r2SCAN+rVV10 predicts that CsPbBr3(112) surface [Pnma, No. 62] has a surface energy σ of 0.26 J m-2.